Simulation summary

We ran r²SCAN+rVV10 on H2 adsorbed on amorphous SiO2 with 4.1 OH per nm², carrying the product of O-H* + RuCp2 → O-Ru(C5H5)* + CpH (1.45 nm² cell) (remark: not checked against measurements; one patch of a glass that a learned potential made; the precursor's own reaction is doubtful; the slab has a lower form) and found that its E_ads of the molecule (negative = bound) is -0.39 eV.